N-Ga2Al dangling bond near the polar Al0.25Ga0.75N/Si3N4 interfaces, 1.0 Å into the Al0.25Ga0.75N from interface 2, the N face, (000-1), of Al0.25Ga0.75N against Si3N4, total charge 0, reaction: N-H → bare N + H on a nearby anion by r2SCAN meta-GGA (remark: one path at one site in one model; the bonds that change differ from those named; not checked against measurements) → forward barrier 0.67 eV, reverse barrier 1.23 eV, reaction energy (final less initial state) -0.57 eV
TaAl3 (I4/mmm), D022 structure, in tension along [111], other stresses relaxed by r2SCAN meta-GGA → distance between the Ta-Al neighbours that the load stretches most (at 0% tensile strain) 2.861 Å, distance between the Ta-Al neighbours that the load stretches most (at 1% tensile strain) 2.883 Å, distance between the Ta-Al neighbours that the load stretches most (at 2.5% tensile strain) 2.916 Å, distance between the Ta-Al neighbours that the load stretches most (at 5% tensile strain) 2.974 Å, distance between the Ta-Al neighbours that the load stretches most (at 7.5% tensile strain) 3.031 Å, distance between the Ta-Al neighbours that the load stretches most (at 10% tensile strain) 3.090 Å
reaction 2 AlH3(N(CH3)3)(g) + WO2Cl2(g) → W(s) + 2 AlCl(g) + 4/3 N(CH3)3(g) + 2 CO(g) + 6 H2(g) + 1/3 N2(g) by CCSD(T) with measured sublimation enthalpies → reaction enthalpy at 298 K 4.44 eV
(In, Mo) co-doped anatase TiO2 (2 In_Ti + 1 Mo_Ti in 16 f.u.), lowest arrangement found, stress-free, space group C2, the ideal anatase cell's axes a ≤ b by r²SCAN+rVV10 (remark: not checked against measurements; functionals disagree on whether it's polar; includes local shifts around the defects) → mean polar displacement of Ti along a 0.007 Å, mean polar displacement of Ti along b 0.007 Å, mean polar displacement of Ti along c 0.000 Å
a-GaZnO (Ga:Zn = 1:1), Ga atom (bonded to 4 O at 1.81 to 1.90 Å), defect-free, quenched sample 7 by r2SCAN meta-GGA (remark: such values missed their lab check; a learned potential made the glass) → quadrupole coupling C_Q of ⁷¹Ga 22.0 MHz, field-gradient asymmetry η 0.33
the reaction Mo(CH2CHCH2)Cp(CO)2* + O* → Mo(CH2CHCH2)Cp(CO)* + CO2* on Mo(111) by harmonic transition-state theory on RPBE//rev-vdW-DF2 (remark: the barrier may be far too high, as the path may not begin at the reactant's lowest pose; only an estimate, as no saddle converged) → log10 of the forward rate constant in s⁻¹ (200 °C, per site at unit coverages) -1.9, log10 of the forward rate constant in s⁻¹ (300 °C, per site at unit coverages) 0.9, log10 of the forward rate constant in s⁻¹ (400 °C, per site at unit coverages) 3.0
diamond (carbon), hafnium substitutional (HfC), charge -1, spin 1/2, about D2d symmetry by DD-PBE0 on HSE06 geometries → net spin on all the C atoms 0.62 electrons, net spin on all the Hf atoms 0.38 electrons
Si(100)-2×1 surface saturated with H–Si–Si–OH dimers, all oriented the same way within a row, C atom (in C11H24N3Zr; bonded to 3 H and N; C-N 1.45 Å; one of 2 alike) of reacted ZrCp(NMe2)3 (turned into C11H24N3Zr (with H from the slab, on O)), coverage 0.85 per nm² by r²SCAN ΔSCF on r²SCAN+rVV10 geometries (remark: not checked against measurements; the surface is metastable, as it has a lower form; other products may be lower) → core-level C 1s binding-energy shift (relative to C bonded to 3 H and N in gaseous ZrCp(NMe2)3) -1.48 eV, initial-state part of the C 1s shift (relative to C bonded to 3 H and N in gaseous ZrCp(NMe2)3) 0.16 eV
a-InZnO (In:Zn = 1:3), O atom (neighbours Zn at 2.00 Å (which has 4 O), Zn at 2.02 Å (4 O), In at 2.20 Å (5 O), Zn at 2.20 Å (5 O); 3.04 Å from the defect) at an O vacancy holding one H (charge 0; as H on metal; the missing O was bonded to 1 In and 3 Zn; nearest metals Zn at 1.6 Å, In at 2.1 Å, Zn at 2.1 Å, Zn at 2.1 Å and Zn at 3.1 Å) by HSE06 on r²SCAN geometries (remark: a learned potential made the glass; it may ionize in a larger cell; this form is never the stable one in HSE06) → net s spin on the atom (in its PAW sphere) 0.007 electrons, net p spin on the atom (in its PAW sphere) 0.059 electrons
diffusion of the interstitial O along the Σ7 (321)[-111] symmetric tilt grain boundary in CsCl-type RuAl by RPBE (remark: not checked against measurements) → segregation energy from the same defect in bulk RuAl (negative if bound) -1.04 eV
clean monoclinic HfO2(-111) slab, O atom (bonded to Mo) of intact adsorbed MoOCl4, coverage 0.76 per nm² by HSE06 ΔSCF on r²SCAN+rVV10 geometries (remark: its lab check passed, but had no case like this; less sure, as electrons probably drifted into a level that the hole pulls down) → core-level O 1s binding energy (from the vacuum level of the adsorbate-free surface, calibrated to one measured line) 536.97 eV, core-level O 1s binding-energy shift (relative to the substrate's own line) 1.48 eV
ZnO (P63mc) with Bi on 6.25% of the Zn sites (2.6×10²¹ cm⁻³), periodic array of neutral dopants, at the undoped r2SCAN lattice, no spin-orbit coupling by TASK on r²SCAN geometries (remark: the same calculation in HSE06 missed its lab check) → theoretical change in the band gap (undoped host with as many electrons in jellium) -0.145 eV, rise of the absorption edge (undoped host with as many electrons in jellium) 1.833 eV, optical effective mass (undoped host with as many electrons in jellium) 0.556 m_e, unscreened plasma energy (undoped host with as many electrons in jellium) 2.56 eV
HfZrO4 (HZO) (Pc), strontium-for-hafnium substitution neighboring a titanium-for-hafnium substitution (SrHf–TiHf), polar orthorhombic phase, Hf and Zr in alternate (001) planes, charge -1, spin 1/2, about C1 symmetry, nucleus: Hf with 7 O at 2.04 to 2.27 Å, 3.14 Å from the atom with the most spin by PBEsol on HSE06 geometries (remark: this charge is never the stable one; the isotropic part lacks core polarization) → isotropic ¹⁷⁷Hf hyperfine coupling a -5.74 MHz, axial ¹⁷⁷Hf hyperfine coupling b (A∥ = a + 2b) -0.21 MHz
MgZnSe2 (P-4m2), yttrium-for-magnesium substitution (YMg), an ordered alloy by HSE06 + a hydrogenic model with r²SCAN's band mass (remark: the host's gap may be too narrow; this method missed its lab check) → transition level above valence band (+1/0) 2.90 eV, transition level below conduction band (+1/0) 0.04 eV
unsupported (110) slab of rutile TiO2 (space group P42/mnm) containing 6 cation layers, 2×1 cell, bare, doped with 2 Y for Ti and 1 O vacancy per 38 Å² cell, dopants in the second cation layer by LDA on r²SCAN+rVV10 geometries (remark: the same calculation in r2SCAN+rVV10 missed its lab check) → segregation energy from the film's middle (negative if favorable) -0.208 eV per Y
reaction of Ti(CH3O)Br3 with CH3OH to form Ti(CH3O)2Br2 and HBr in the gas phase by r²SCAN-D4//ωB97X-D3(BJ) (remark: the same calculation in ωB97M-V missed its lab check on activation energies) → activation enthalpy at 298 K (from separated reactants, singlet path) 4.2 kJ/mol
rutile stannic oxide (P4_2/mnm), chromium-for-tin substitution (CrSn), neutral, 2 unpaired electrons, 1e20 defects/cm³, averaged over directions by r²SCAN + T-matrix and Boltzmann transport (remark: this method missed its lab check; leaves out scattering by the defect's spin or reorientation) → lattice thermal conductivity at 300 K (free paths limited by boundaries to 20 nm) 10.6 W/(m K), lattice thermal conductivity at 300 K (free paths limited by boundaries to 100 nm) 19.7 W/(m K), lattice thermal conductivity at 300 K (free paths limited by boundaries to 1000 nm) 30.9 W/(m K)
W atom dissolved interstitially in amorphous HfO2, charge +6, Fermi level at mid-gap, mean over cells' lowest sites by r²SCAN+rVV10 on r²SCAN geometries (remark: not checked against measurements; a learned potential made the glass) → solution energy (against bulk W) 1.51 eV, solution energy (against a free W atom) -6.84 eV
rutile GeO2 (P42/mnm), Ru on Ge's site, charge +1, spin 3/2, about D2h symmetry, nucleus: Ge with 6 O at 1.85 to 1.91 Å, 2.93 Å from the atom with the most spin, mean of 2 alike by PBEsol on HSE06 geometries (remark: not a gapped ground state in this method; the isotropic part lacks core polarization) → isotropic ⁷³Ge hyperfine coupling a -8.64 MHz, axial ⁷³Ge hyperfine coupling b (A∥ = a + 2b) -0.40 MHz
O grain-boundary diffusion in the (10-12)[1-210] symmetric tilt GB of HCP Ti by r2SCAN meta-GGA (remark: this method missed its lab check; the host has moments that may be an artifact; not relaxed in its magnetic state) → activation energy including any defect formation (along [1-210]) 1.49 eV, activation energy including any defect formation (along [10-1-1]) 1.81 eV, activation energy in the easiest direction minus the bulk's -0.77 eV, activation energy in the easiest direction minus the bulk's, plus the segregation energy -0.86 eV
the reaction RhH(CO)4* → RhH(CO)3* + CO* on Rh(111) precovered with 9.9 H per nm², 1.01 nm² cell by RPBE//rev-vdW-DF2 (remark: the clean surface was searched harder than the layer; the top lies below the separated reactants or products) → energy of the transition state less that on the clean surface, both relative to the gas 0.17 eV
a-InZnO (In:Zn = 2:1), In atom (bonded to 5 O; 2.59 Å from the defect) at interstitial H (charge +1; as a hydroxyl; nearest metals Zn at 2.3 Å, In at 2.6 Å, In at 2.7 Å, In at 2.7 Å and In at 2.8 Å) by HSE06 on r²SCAN geometries (remark: such values missed their lab check, which had only other elements; a learned potential made the glass; the structure isn't a minimum in HSE06) → quadrupole coupling C_Q of ¹¹⁵In 137 MHz
AlN (aluminum nitride), beryllium-for-aluminum substitution neighboring a calcium-for-aluminum substitution (BeAl–CaAl), charge -1, spin 1/2, about C1 symmetry, nucleus: Al with 4 N at 1.88 to 1.90 Å, 4.35 Å from the atom with the most spin by HSE06 hybrid DFT (remark: the isotropic part lacks core polarization) → isotropic ²⁷Al hyperfine coupling a 10.4 MHz, axial ²⁷Al hyperfine coupling b (A∥ = a + 2b) 2.91 MHz
amorphous In-Ga-Zn oxide (In:Ga:Zn = 1:2:1), Ga atom (with a share of the trapped electrons; neighbours O at 1.89, 1.97 and 2.02 Å; H at 2.05 Å; nearest metal Ga at 2.40 Å; 1.69 Å from the defect) at an O vacancy holding one H (charge -1; as H on metal; the missing O was bonded to 1 In and 2 Ga; nearest metals Ga at 1.7 Å, Ga at 2.1 Å, Ga at 2.5 Å, In at 3.2 Å and In at 3.4 Å) by r2SCAN meta-GGA (remark: not checked against measurements; a learned potential made the glass; metals trap two of the electrons, and in HSE06 such forms are almost never as stable as charge +1; includes a lasting rearrangement of the glass; without the cell's charged background, about 0.2 eV higher per unit of positive charge; with the core hole its sign may differ) → initial-state Ga 1s binding-energy shift (relative to its element's mean in the defect-free film) -0.04 eV, initial-state Ga 1s binding-energy shift (relative to the same atom without the defect) 0.01 eV